Q: What does rev-vdW-DF2 give for the reaction Ru(dmbd)* + O* → Ru* + CH3C(CH2)C(CH3)CH2O* on Ru(10-15) (dmbd: 2,3-dimethylbutadiene) (remark: this method puts whole depositions too far uphill)?
A: The reaction energy (each species adsorbed separately) is 1.08 eV.

Q: What does LAK ΔSCF on r2SCAN geometries give for the O atom (of those within 4 Å) whose 1s level changes most at an O vacancy (charge 0) in a-InGaZnO4 (low density, 5.53 g/cc) (remark: not checked against measurements; a learned potential made the glass; some sites may ionize in a larger cell; some sites include a lasting rearrangement of the glass)?
A: The core-level O 1s binding-energy shift (relative to its element's mean in the defect-free film, mean over 31 sites) is -0.11 eV, the core-level O 1s binding-energy shift (relative to its element's mean in the defect-free film, lowest of 31 sites) is -1.14 eV, the core-level O 1s binding-energy shift (relative to its element's mean in the defect-free film, highest of 31 sites) is 1.24 eV, the scatter (1σ) of the core-level O 1s binding-energy shift (over 31 sites) is 0.57 eV, the core-level O 1s binding-energy shift (relative to its element's mean in the defect-free film, mean over the 5 sites where it's bonded to 2 Ga and 1 Zn) is 0.13 eV and the core-level O 1s binding-energy shift (relative to its element's mean in the defect-free film, mean over the 4 sites where it's bonded to 2 In and 1 Ga) is -0.32 eV.